Calculated properties

amorphous InGaZnO4 with a low mass density of 5.53 g cm⁻³, In atom (bonded to 5 O; 2.67 Å from the defect) at interstitial H (charge +1; as a hydroxyl; nearest metals Ga at 2.4 Å, Ga at 2.5 Å, In at 2.7 Å, Ga at 2.8 Å and In at 3.5 Å)
functional: HSE06 on r2SCAN geometries
remark: such values missed their lab check, which had only other elements; a learned potential made the glass
quadrupole coupling C_Q of ¹¹⁵In: 297 MHz